Relaxed structures from a DFT study of N2 adsorbed on Rh(111) precovered with 1.9 acac per nm²

They can include metastable forms and reference structures, such as a clean host or a free molecule. Learned potentials proposed many of the starting structures, and made any amorphous part.

A slab (C15H21N2O6Rh100), relaxed in rev-vdW-DF2 with the first 50 atoms held:
144
Lattice="13.4753 0 0 -6.7377 11.67 0 0 0 25" pbc="T T F"
Rh 0 1.556 6
Rh 2.695 1.556 6
Rh 5.39 1.556 6
Rh 8.085 1.556 6
Rh 10.78 1.556 6
Rh -1.347 3.89 6
Rh 1.348 3.89 6
Rh 4.043 3.89 6
Rh 6.738 3.89 6
Rh 9.433 3.89 6
Rh -2.695 6.224 6
Rh 0 6.224 6
Rh 2.695 6.224 6
Rh 5.39 6.224 6
Rh 8.085 6.224 6
Rh -4.043 8.558 6
Rh -1.347 8.558 6
Rh 1.348 8.558 6
Rh 4.043 8.558 6
Rh 6.738 8.558 6
Rh -5.39 10.892 6
Rh -2.695 10.892 6
Rh 0 10.892 6
Rh 2.695 10.892 6
Rh 5.39 10.892 6
Rh 1.348 0.778 8.2
Rh 4.043 0.778 8.2
Rh 6.738 0.778 8.2
Rh 9.433 0.778 8.2
Rh 12.128 0.778 8.2
Rh 0 3.112 8.2
Rh 2.695 3.112 8.2
Rh 5.39 3.112 8.2
Rh 8.085 3.112 8.2
Rh 10.78 3.112 8.2
Rh -1.347 5.446 8.2
Rh 1.348 5.446 8.2
Rh 4.043 5.446 8.2
Rh 6.738 5.446 8.2
Rh 9.433 5.446 8.2
Rh -2.695 7.78 8.2
Rh 0 7.78 8.2
Rh 2.695 7.78 8.2
Rh 5.39 7.78 8.2
Rh 8.085 7.78 8.2
Rh -4.043 10.114 8.2
Rh -1.347 10.114 8.2
Rh 1.348 10.114 8.2
Rh 4.043 10.114 8.2
Rh 6.738 10.114 8.2
Rh 4.049 2.33 10.348
Rh -2.692 4.67 10.343
Rh 5.392 4.666 10.34
Rh 8.09 4.67 10.35
Rh 4.035 6.997 10.348
Rh 2.692 9.34 10.347
Rh -4.038 11.663 10.343
Rh 6.737 11.662 10.345
Rh 8.079 0.008 10.377
Rh 10.774 0.017 10.37
Rh -1.348 2.336 10.366
Rh 1.374 2.331 10.426
Rh 6.761 2.324 10.363
Rh 9.432 2.353 10.447
Rh 0.008 4.67 10.374
Rh 2.677 4.655 10.362
Rh -4.039 7.009 10.358
Rh -1.342 6.995 10.424
Rh 1.34 7 10.356
Rh 6.736 7.022 10.36
Rh -2.704 9.334 10.426
Rh 0.002 9.343 10.425
Rh 5.371 9.314 10.426
Rh 8.087 9.323 10.373
Rh -1.34 11.663 10.357
Rh 0.004 1.534 12.512
Rh 5.388 1.592 12.539
Rh -1.325 3.877 12.493
Rh 4.057 3.908 12.499
Rh 6.71 3.895 12.501
Rh -2.645 6.194 12.545
Rh 2.722 6.204 12.534
Rh 5.394 6.201 12.5
Rh 8.048 6.208 12.54
Rh -1.349 8.559 12.531
Rh 1.35 8.622 12.548
Rh -5.429 10.893 12.498
Rh -2.755 10.862 12.544
Rh 2.705 10.909 12.497
Rh 5.388 10.895 12.514
Rh 2.707 1.521 12.601
Rh 8.062 1.588 12.59
Rh 1.381 3.874 12.592
Rh 9.446 3.943 12.591
Rh 6.706 8.536 12.588
Rh 4.007 8.557 12.598
Rh 10.808 1.556 12.698
Rh 0.035 6.227 12.723
Rh -4.065 8.53 12.719
Rh -0.024 10.922 12.725
O 3.683 0.455 14.251
O 9.883 5.332 14.263
O 2.588 8.234 14.254
C 4.955 0.969 14.486
C 8.796 6.169 14.491
C 2.401 6.874 14.486
O 7.895 1.285 14.613
N 10.873 1.587 14.621
O 1.176 4.156 14.617
O 7.03 8.559 14.616
C 0.948 6.557 14.661
C -4.24 7.59 14.665
C -0.786 11.537 14.662
C 7.352 0.109 14.854
C 0.452 5.226 14.864
C 8.315 8.674 14.865
H 0.366 7.359 15.137
H -3.256 7.705 15.142
H -1.188 10.63 15.136
H 4.211 2.86 15.212
H 7.54 4.57 15.217
H 4.411 6.57 15.21
H 2.45 10.701 15.238
H -1.405 4.201 15.263
H -5.194 10.793 15.273
C 4.954 2.098 15.494
C 7.82 5.598 15.497
C 3.379 6.308 15.492
H 5.948 2.56 15.56
H 3.281 5.217 15.556
H 6.918 6.221 15.56
N 10.909 1.627 15.738
C -0.781 4.998 15.695
C -4.765 9.868 15.691
C 1.449 10.835 15.678
H -1.39 5.904 15.798
H 0.98 9.849 15.783
H -3.677 9.984 15.766
H 4.677 1.697 16.487
H 8.304 5.565 16.492
H 3.171 6.746 16.486
H -0.458 4.656 16.695
H -5.19 9.735 16.701
H 1.586 11.285 16.677

A slab (C15H21N2O6Rh100), relaxed in rev-vdW-DF2 with the first 50 atoms held:
144
Lattice="13.4753 0 0 -6.7377 11.67 0 0 0 25" pbc="T T F"
Rh 0 1.556 6
Rh 2.695 1.556 6
Rh 5.39 1.556 6
Rh 8.085 1.556 6
Rh 10.78 1.556 6
Rh -1.347 3.89 6
Rh 1.348 3.89 6
Rh 4.043 3.89 6
Rh 6.738 3.89 6
Rh 9.433 3.89 6
Rh -2.695 6.224 6
Rh 0 6.224 6
Rh 2.695 6.224 6
Rh 5.39 6.224 6
Rh 8.085 6.224 6
Rh -4.043 8.558 6
Rh -1.347 8.558 6
Rh 1.348 8.558 6
Rh 4.043 8.558 6
Rh 6.738 8.558 6
Rh -5.39 10.892 6
Rh -2.695 10.892 6
Rh 0 10.892 6
Rh 2.695 10.892 6
Rh 5.39 10.892 6
Rh 1.348 0.778 8.2
Rh 4.043 0.778 8.2
Rh 6.738 0.778 8.2
Rh 9.433 0.778 8.2
Rh 12.128 0.778 8.2
Rh 0 3.112 8.2
Rh 2.695 3.112 8.2
Rh 5.39 3.112 8.2
Rh 8.085 3.112 8.2
Rh 10.78 3.112 8.2
Rh -1.347 5.446 8.2
Rh 1.348 5.446 8.2
Rh 4.043 5.446 8.2
Rh 6.738 5.446 8.2
Rh 9.433 5.446 8.2
Rh -2.695 7.78 8.2
Rh 0 7.78 8.2
Rh 2.695 7.78 8.2
Rh 5.39 7.78 8.2
Rh 8.085 7.78 8.2
Rh -4.043 10.114 8.2
Rh -1.347 10.114 8.2
Rh 1.348 10.114 8.2
Rh 4.043 10.114 8.2
Rh 6.738 10.114 8.2
Rh 0.007 0.001 10.348
Rh 2.7 0.007 10.349
Rh -2.693 4.665 10.344
Rh 5.393 4.669 10.342
Rh 4.035 7.001 10.347
Rh 2.691 9.338 10.344
Rh 5.393 -0.001 10.353
Rh 8.08 0.006 10.371
Rh 10.777 0.013 10.369
Rh -1.345 2.331 10.367
Rh 1.376 2.347 10.443
Rh 6.762 2.322 10.369
Rh 9.435 2.346 10.449
Rh 4.047 2.353 10.387
Rh 0.012 4.662 10.37
Rh 2.69 4.671 10.358
Rh 8.088 4.665 10.35
Rh -1.357 6.998 10.411
Rh 1.322 6.997 10.357
Rh 6.71 7.005 10.401
Rh 9.428 7.006 10.355
Rh -2.716 9.341 10.42
Rh 5.405 9.329 10.38
Rh 8.087 9.323 10.373
Rh -0.015 9.354 10.386
Rh 0.01 1.536 12.524
Rh 5.409 1.56 12.543
Rh -1.321 3.862 12.491
Rh 4.093 3.883 12.526
Rh 6.753 3.873 12.497
Rh -2.646 6.187 12.54
Rh 8.069 6.199 12.535
Rh 2.689 6.265 12.544
Rh -1.357 8.566 12.521
Rh 1.36 8.568 12.51
Rh 4.032 8.571 12.505
Rh -5.427 10.892 12.503
Rh -2.755 10.862 12.548
Rh 2.707 10.855 12.5
Rh 5.396 10.879 12.51
Rh 2.706 1.53 12.607
Rh 8.075 1.557 12.599
Rh 9.456 3.93 12.593
Rh 5.368 6.189 12.578
Rh 0.017 6.252 12.583
Rh 6.712 8.533 12.596
Rh 10.812 1.534 12.694
Rh 1.365 3.902 12.705
Rh -4.059 8.527 12.72
Rh -0.005 10.885 12.706
O 3.716 0.453 14.27
O 4.358 5.087 14.269
O 9.906 5.312 14.264
C 5.007 0.914 14.502
C 3.092 5.612 14.494
C 8.817 6.147 14.491
O 7.946 1.144 14.606
N 10.855 1.498 14.616
O 0.143 5.967 14.611
O 7.053 8.547 14.616
C -0.771 11.445 14.643
C 2.071 4.526 14.658
C -4.219 7.567 14.665
C 0.641 11.638 14.809
C 0.676 4.792 14.854
C 8.343 8.656 14.86
H 2.447 3.61 15.133
H -3.229 7.675 15.13
H -1.196 10.54 15.099
H 7.549 4.546 15.19
H 3.849 7.499 15.226
H 2.464 10.532 15.173
H 4.449 2.855 15.3
H -1.216 3.879 15.303
H -5.148 10.776 15.263
C 7.825 5.573 15.479
H 6.918 6.189 15.529
C 3.095 6.744 15.499
C 5.09 2.002 15.55
H 6.124 2.358 15.645
H 0.203 2.817 15.633
H 2.106 7.216 15.554
H 0.97 9.662 15.648
C 1.454 10.647 15.604
N 10.872 1.473 15.734
C -0.176 3.847 15.66
C -4.733 9.848 15.688
H -3.645 9.953 15.772
H 4.767 1.583 16.522
H 8.295 5.534 16.48
H 3.356 6.339 16.496
H 1.576 11.039 16.629
H -0.182 4.198 16.708
H -5.168 9.719 16.695

A slab (C15H21N2O6Rh100), relaxed in rev-vdW-DF2 with the first 50 atoms held:
144
Lattice="13.4753 0 0 -6.7377 11.67 0 0 0 25" pbc="T T F"
Rh 0 1.556 6
Rh 2.695 1.556 6
Rh 5.39 1.556 6
Rh 8.085 1.556 6
Rh 10.78 1.556 6
Rh -1.347 3.89 6
Rh 1.348 3.89 6
Rh 4.043 3.89 6
Rh 6.738 3.89 6
Rh 9.433 3.89 6
Rh -2.695 6.224 6
Rh 0 6.224 6
Rh 2.695 6.224 6
Rh 5.39 6.224 6
Rh 8.085 6.224 6
Rh -4.043 8.558 6
Rh -1.347 8.558 6
Rh 1.348 8.558 6
Rh 4.043 8.558 6
Rh 6.738 8.558 6
Rh -5.39 10.892 6
Rh -2.695 10.892 6
Rh 0 10.892 6
Rh 2.695 10.892 6
Rh 5.39 10.892 6
Rh 1.348 0.778 8.2
Rh 4.043 0.778 8.2
Rh 6.738 0.778 8.2
Rh 9.433 0.778 8.2
Rh 12.128 0.778 8.2
Rh 0 3.112 8.2
Rh 2.695 3.112 8.2
Rh 5.39 3.112 8.2
Rh 8.085 3.112 8.2
Rh 10.78 3.112 8.2
Rh -1.347 5.446 8.2
Rh 1.348 5.446 8.2
Rh 4.043 5.446 8.2
Rh 6.738 5.446 8.2
Rh 9.433 5.446 8.2
Rh -2.695 7.78 8.2
Rh 0 7.78 8.2
Rh 2.695 7.78 8.2
Rh 5.39 7.78 8.2
Rh 8.085 7.78 8.2
Rh -4.043 10.114 8.2
Rh -1.347 10.114 8.2
Rh 1.348 10.114 8.2
Rh 4.043 10.114 8.2
Rh 6.738 10.114 8.2
Rh 0.001 4.669 10.348
Rh 1.353 7.003 10.348
Rh 6.742 6.998 10.349
Rh -5.386 9.335 10.346
Rh 2.691 9.336 10.341
Rh 0.027 0.006 10.411
Rh 2.705 -0.001 10.353
Rh 10.79 0 10.355
Rh 1.337 2.328 10.377
Rh 4.048 2.338 10.368
Rh 6.727 2.311 10.363
Rh 9.453 2.319 10.378
Rh 12.127 2.326 10.366
Rh -2.695 4.68 10.377
Rh 2.721 4.657 10.382
Rh 5.392 4.667 10.358
Rh 8.083 4.654 10.351
Rh -1.358 7.008 10.371
Rh 4.06 7.025 10.426
Rh 9.423 6.971 10.403
Rh -2.692 9.33 10.353
Rh -0.027 9.333 10.413
Rh 5.396 9.347 10.354
Rh -1.35 11.661 10.433
Rh 1.354 11.657 10.39
Rh 2.676 1.594 12.498
Rh 8.107 1.583 12.502
Rh -1.34 3.911 12.505
Rh 1.345 3.913 12.519
Rh 6.754 3.88 12.549
Rh 9.433 3.88 12.507
Rh 0.02 6.21 12.504
Rh 2.685 6.226 12.521
Rh -4.066 8.544 12.524
Rh 1.326 8.517 12.505
Rh 6.734 8.585 12.49
Rh -2.722 10.942 12.544
Rh 2.664 10.866 12.515
Rh 0.006 1.57 12.594
Rh 5.397 1.585 12.578
Rh -2.721 6.207 12.592
Rh 8.043 6.218 12.588
Rh 5.385 6.31 12.558
Rh 4.009 8.591 12.608
Rh -5.363 10.887 12.595
Rh 5.412 10.885 12.558
Rh 10.784 1.561 12.703
Rh 4.049 3.909 12.707
Rh -1.372 8.537 12.71
Rh 0.004 10.895 12.694
O 6.577 5.915 14.275
O 3.529 10.047 14.262
O -3.937 10.525 14.279
C 6.373 4.56 14.5
C -3.722 9.168 14.492
C 4.609 10.889 14.505
O -0.36 1.61 14.613
O 5.15 1.853 14.596
O -2.464 6.464 14.61
N 0.239 11.068 14.589
C 10.904 0.642 14.651
C 4.916 4.25 14.657
C -2.268 8.87 14.661
C 11.819 1.734 14.828
C 4.402 2.918 14.816
C -1.742 7.547 14.832
H 9.915 0.759 15.116
H 4.33 5.057 15.118
H -1.707 9.676 15.143
H 2.571 1.821 15.164
H -1.66 3.875 15.173
H 0.096 6.486 15.211
H 7.754 8.688 15.157
H 8.369 4.268 15.254
H 5.742 9.275 15.355
C 7.338 3.981 15.513
C -4.681 8.54 15.476
C 3.129 2.673 15.587
H 7.253 2.886 15.551
C 11.406 2.951 15.616
H 2.477 3.557 15.605
C -0.48 7.329 15.629
H 8.986 7.462 15.563
C 5.548 10.339 15.554
H 6.493 10.897 15.57
H 10.315 3.045 15.688
H 0.158 8.221 15.659
N 0.413 11.2 15.689
H 7.104 4.392 16.513
H -4.548 9.018 16.465
H 5.066 10.42 16.546
H 3.401 2.401 16.623
H -1.648 2.858 16.633
H -0.767 7.059 16.661

A slab (C15H21N2O6Rh100), relaxed in rev-vdW-DF2 with the first 50 atoms held:
144
Lattice="13.4753 0 0 -6.7377 11.67 0 0 0 25" pbc="T T F"
Rh 0 1.556 6
Rh 2.695 1.556 6
Rh 5.39 1.556 6
Rh 8.085 1.556 6
Rh 10.78 1.556 6
Rh -1.347 3.89 6
Rh 1.348 3.89 6
Rh 4.043 3.89 6
Rh 6.738 3.89 6
Rh 9.433 3.89 6
Rh -2.695 6.224 6
Rh 0 6.224 6
Rh 2.695 6.224 6
Rh 5.39 6.224 6
Rh 8.085 6.224 6
Rh -4.043 8.558 6
Rh -1.347 8.558 6
Rh 1.348 8.558 6
Rh 4.043 8.558 6
Rh 6.738 8.558 6
Rh -5.39 10.892 6
Rh -2.695 10.892 6
Rh 0 10.892 6
Rh 2.695 10.892 6
Rh 5.39 10.892 6
Rh 1.348 0.778 8.2
Rh 4.043 0.778 8.2
Rh 6.738 0.778 8.2
Rh 9.433 0.778 8.2
Rh 12.128 0.778 8.2
Rh 0 3.112 8.2
Rh 2.695 3.112 8.2
Rh 5.39 3.112 8.2
Rh 8.085 3.112 8.2
Rh 10.78 3.112 8.2
Rh -1.347 5.446 8.2
Rh 1.348 5.446 8.2
Rh 4.043 5.446 8.2
Rh 6.738 5.446 8.2
Rh 9.433 5.446 8.2
Rh -2.695 7.78 8.2
Rh 0 7.78 8.2
Rh 2.695 7.78 8.2
Rh 5.39 7.78 8.2
Rh 8.085 7.78 8.2
Rh -4.043 10.114 8.2
Rh -1.347 10.114 8.2
Rh 1.348 10.114 8.2
Rh 4.043 10.114 8.2
Rh 6.738 10.114 8.2
Rh 0.007 0.006 10.344
Rh 1.348 2.331 10.348
Rh 2.695 4.67 10.342
Rh 8.078 4.659 10.345
Rh 1.342 7.004 10.347
Rh 5.383 0.001 10.372
Rh 10.8 0.005 10.395
Rh 4.042 2.326 10.353
Rh 6.714 2.317 10.387
Rh 9.444 2.331 10.372
Rh -1.352 2.367 10.414
Rh -2.691 4.677 10.371
Rh 0.01 4.665 10.434
Rh 5.373 4.673 10.403
Rh -4.031 6.999 10.361
Rh -1.35 7.004 10.366
Rh 4.051 7.014 10.363
Rh 6.723 6.995 10.361
Rh -5.383 9.33 10.355
Rh -2.688 9.346 10.39
Rh -0.01 9.333 10.371
Rh 2.715 9.327 10.391
Rh 5.394 9.337 10.354
Rh -4.046 11.639 10.411
Rh 1.355 11.662 10.354
Rh 0.011 1.593 12.499
Rh 2.679 1.557 12.539
Rh 8.068 1.552 12.518
Rh 6.74 3.889 12.511
Rh 9.383 3.887 12.507
Rh 4.041 3.962 12.536
Rh 8.083 6.229 12.5
Rh 0.065 6.253 12.527
Rh 2.705 6.268 12.483
Rh -4.045 8.557 12.501
Rh 1.371 8.582 12.522
Rh 6.765 8.553 12.547
Rh 0.018 10.889 12.511
Rh 2.69 10.899 12.514
Rh 5.404 10.95 12.527
Rh -1.329 3.939 12.612
Rh 1.389 3.897 12.593
Rh 5.421 6.239 12.59
Rh -5.423 10.902 12.591
Rh -2.698 10.887 12.608
Rh 5.379 1.568 12.714
Rh 10.762 1.575 12.702
Rh -2.752 6.232 12.651
Rh -1.325 8.542 12.667
Rh 4.07 8.577 12.716
O 2.779 3.621 14.246
O 6.59 10.602 14.267
C 2.996 2.266 14.485
O 0.121 6.844 14.467
C 6.404 9.245 14.496
N 10.788 1.486 14.619
C 4.455 1.995 14.643
O -1.545 4.482 14.589
O 5.216 6.521 14.61
O -2.44 11.258 14.62
C -2.49 5.393 14.732
C -2.283 6.833 14.669
C -0.992 7.541 14.689
C 4.952 8.917 14.662
C 5.017 0.687 14.805
C 4.463 7.578 14.842
H 9.341 3.99 14.96
H 5.022 2.83 15.077
H -3.102 7.42 15.097
H 4.36 9.715 15.132
H 0.991 1.906 15.209
H 2.651 6.462 15.228
H -5.066 8.964 15.239
H 0.2 11.421 15.155
C 9.736 4.908 15.44
H 2.153 0.582 15.546
C 2.031 1.671 15.487
H 8.94 5.665 15.457
C 7.379 8.682 15.509
H 0.103 9.187 15.519
C 6.292 0.526 15.6
C 3.209 7.322 15.634
H 7.291 7.589 15.563
N 10.821 1.406 15.735
H 6.857 1.466 15.653
H 2.548 8.197 15.662
C -0.839 8.651 15.702
H -1.672 9.366 15.664
H 2.227 2.115 16.482
H 10.01 4.637 16.475
H 7.154 9.11 16.504
H 6.033 0.202 16.624
H 3.505 7.06 16.666
H -0.791 8.199 16.71

A slab (C15H21O6Rh100), relaxed in rev-vdW-DF2 with the first 50 atoms held:
142
Lattice="13.4753 0 0 -6.7377 11.67 0 0 0 25" pbc="T T F"
Rh 0 1.556 6
Rh 2.695 1.556 6
Rh 5.39 1.556 6
Rh 8.085 1.556 6
Rh 10.78 1.556 6
Rh -1.347 3.89 6
Rh 1.348 3.89 6
Rh 4.043 3.89 6
Rh 6.738 3.89 6
Rh 9.433 3.89 6
Rh -2.695 6.224 6
Rh 0 6.224 6
Rh 2.695 6.224 6
Rh 5.39 6.224 6
Rh 8.085 6.224 6
Rh -4.043 8.558 6
Rh -1.347 8.558 6
Rh 1.348 8.558 6
Rh 4.043 8.558 6
Rh 6.738 8.558 6
Rh -5.39 10.892 6
Rh -2.695 10.892 6
Rh 0 10.892 6
Rh 2.695 10.892 6
Rh 5.39 10.892 6
Rh 1.348 0.778 8.2
Rh 4.043 0.778 8.2
Rh 6.738 0.778 8.2
Rh 9.433 0.778 8.2
Rh 12.128 0.778 8.2
Rh 0 3.112 8.2
Rh 2.695 3.112 8.2
Rh 5.39 3.112 8.2
Rh 8.085 3.112 8.2
Rh 10.78 3.112 8.2
Rh -1.347 5.446 8.2
Rh 1.348 5.446 8.2
Rh 4.043 5.446 8.2
Rh 6.738 5.446 8.2
Rh 9.433 5.446 8.2
Rh -2.695 7.78 8.2
Rh 0 7.78 8.2
Rh 2.695 7.78 8.2
Rh 5.39 7.78 8.2
Rh 8.085 7.78 8.2
Rh -4.043 10.114 8.2
Rh -1.347 10.114 8.2
Rh 1.348 10.114 8.2
Rh 4.043 10.114 8.2
Rh 6.738 10.114 8.2
Rh 10.774 0.003 10.347
Rh -1.34 2.338 10.348
Rh 4.049 2.33 10.349
Rh -2.692 4.674 10.346
Rh 5.392 4.668 10.342
Rh 8.087 4.675 10.349
Rh 2.689 9.334 10.347
Rh -4.037 11.663 10.346
Rh 6.74 11.661 10.349
Rh 8.076 0.006 10.378
Rh 1.378 2.331 10.428
Rh 6.758 2.324 10.362
Rh 9.419 2.362 10.427
Rh 0.011 4.673 10.376
Rh 2.677 4.655 10.364
Rh -4.039 7.01 10.359
Rh -1.342 6.996 10.426
Rh 1.341 7 10.357
Rh 4.036 6.998 10.35
Rh 6.736 7.023 10.361
Rh -2.703 9.335 10.427
Rh 0.001 9.343 10.427
Rh 5.372 9.311 10.427
Rh 8.087 9.323 10.375
Rh -1.341 11.663 10.357
Rh -0.018 1.534 12.524
Rh 5.393 1.592 12.539
Rh 10.804 1.554 12.522
Rh -1.334 3.853 12.501
Rh 4.058 3.907 12.5
Rh 6.715 3.894 12.503
Rh -2.645 6.189 12.543
Rh 2.722 6.205 12.538
Rh 5.395 6.203 12.501
Rh 8.05 6.208 12.54
Rh -1.348 8.56 12.534
Rh 1.35 8.624 12.549
Rh -5.432 10.897 12.501
Rh -2.751 10.864 12.548
Rh 2.719 10.928 12.499
Rh 5.378 10.917 12.524
Rh 2.709 1.521 12.602
Rh 8.084 1.596 12.597
Rh 1.377 3.871 12.591
Rh 9.455 3.925 12.601
Rh 6.706 8.539 12.589
Rh 4.006 8.564 12.601
Rh 0.033 6.223 12.721
Rh -4.065 8.53 12.718
Rh -0.014 10.926 12.719
O 3.709 0.446 14.258
O 9.884 5.331 14.261
O 2.574 8.235 14.257
C 4.977 0.967 14.49
C 8.797 6.167 14.491
C 2.393 6.876 14.489
O 7.928 1.299 14.621
O 1.199 4.153 14.618
O 7.029 8.554 14.618
C 0.941 6.548 14.661
C -4.24 7.59 14.663
C -0.751 11.544 14.664
C 7.385 0.127 14.865
C 0.459 5.211 14.862
C 8.314 8.671 14.866
H 0.352 7.346 15.135
H -3.255 7.704 15.138
H -1.146 10.635 15.138
H 4.218 2.852 15.218
H 7.546 4.566 15.22
H 4.404 6.59 15.218
H -1.365 4.13 15.268
H -5.197 10.791 15.273
H 2.498 10.76 15.266
C 4.97 2.097 15.497
C 7.822 5.596 15.498
C 3.374 6.317 15.497
H 5.96 2.568 15.56
H 3.286 5.225 15.56
H 6.919 6.216 15.559
C -0.776 4.962 15.686
C -4.766 9.867 15.69
C 1.484 10.854 15.687
H -1.417 5.849 15.759
H 1.037 9.855 15.762
H -3.678 9.984 15.763
H 4.701 1.693 16.491
H 8.306 5.566 16.492
H 3.159 6.753 16.491
H -0.451 4.66 16.698
H -5.188 9.734 16.702
H 1.585 11.287 16.698
